Simulation summary

Within r2SCAN, Sr3BiN(11-20) in P6_3/mmc is found to have a surface energy of 0.72 J/m². In the lab, the (110) surface of InP (F-43m) shows a surface energy of 0.86 J/m² (single crystal, (110) face, indentation bend fracture). zinc-blende indium(III) phosphide(110) in F-43m was studied in r2SCAN, where its surface energy equals 0.72 J/m². Within r2SCAN, Tl24CaHg7Br40(110) in I-4m2 is found to have a surface energy of 0.13 J/m². Within r2SCAN+rVV10, K2CuCl5(112) in Pnma (remark: may be polar) is found to have a surface energy of 0.28 J/m². Within r2SCAN, ScRhAl(112) in Pnma is found to have a surface energy of 1.58 J/m². TiCoRuAl(210) in F-43m (spin-restricted) was studied in r2SCAN, where its surface energy equals 3.05 J/m². Within r2SCAN+rVV10, Sr2SnSe4(100) in Ama2 is found to have a surface energy of 0.52 J/m². Ta2MoOs(211) in Fm-3m was studied in r2SCAN, where its surface energy equals 3.41 J/m².